Simulation summary

crystal & system & method & largest H-Mo-iPrCp angle [degrees] & iPrCp-Mo-iPrCp angle [degrees] \\
\hline
gaseous Mo(iPrCp)2H2⁺ & doublet, cation of: dihydridobis(isopropylcyclopentadienyl)molybdenum & ωB97X-D3(BJ) & 102 & 152 \\